DFT results

Calculations on the recoil ejection of Mo from the surface of initially bare Mo(110), then modified (added S: 1.2 per nm²) (kick along the outward normal to the Mo atom, which has 10 Mo-Mo and 1 Mo-S bonds to the surface and lies 1.66 Å below the highest atom, 0.84 nm² cell at 0 K, one trajectory after a recoil of 7.748 eV) with r2SCAN molecular dynamics yield a normal kinetic energy of the Mo atom at 14.56 fs of 6.82 eV, a normal kinetic energy of the Mo atom at 27.2 fs of 5.57 eV, a normal kinetic energy of the Mo atom at 44.22 fs of 4.27 eV, a normal kinetic energy of the Mo atom at 63.65 fs of 3.17 eV, a normal kinetic energy of the Mo atom at 82.48 fs of 2.27 eV and a normal kinetic energy of the Mo atom at 112.13 fs of 1.33 eV.